initially bare β-Si3N4(10-10), after adsorbing 6.8 HBr per nm², 1.32 nm² cell | r²SCAN+rVV10 (remark: a rebuilt layer, which a real surface needn't reach; from a provisional projection) | average ICOHP of the H-N bonds for added H coordinated to 1 N -8.80 eV | avg. H-N bond order from ICOBI, added H on 1 N 0.83
CaTiO<sub>3</sub> (perovskite, 8 f.u. cell, 1 Na in place of Ca, 1 Ta in place of Ti), a single unstressed quasi-random cell | r²SCAN+rVV10 (remark: not checked against measurements; the perovskite cell's tilts and polarity may come from its cation order) | ΔE<sub>f</sub> w.r.t. 0.875 CaTiO<sub>3</sub> + 0.125 NaTaO<sub>3</sub> (both perovskite) 26.7 meV per formula unit